Calculated properties

formula & case & functional & remark & free-surface segregation energy (substitutional, bulk MoSi$_2$ reference, solute on the MoSi$_2$ fracture face, negative = binding) [eV] \\
\hline
S substituted for Si at the coincidence heterointerface between (110)-oriented tetragonal MoSi$_2$ and (0001)-oriented β-Si$_3$N$_4$ & areal solute density 1/0.53 nm⁻², commensurate 3:1 surface cells, θ = 29.9°, ε(Si$_3$N$_4$) = 3.1%, 2.8% & r2SCAN & not checked against measurements; an idealized interface, with no sites tried inside the Si3N4; the fracture surfaces are metastable & -1.62 \\
Cu on the Mo site at the tetragonal MoSi$_2$(110)/Si-terminated 3C-SiC(111) coincidence interface & areal solute density 1/0.71 nm⁻², commensurate 4:9 surface cells, θ = 0.1°, ε(SiC) = -2%, -2.3% & r2SCAN & not checked against measurements; an idealized interface, with no sites tried inside the SiC & -3.03 \\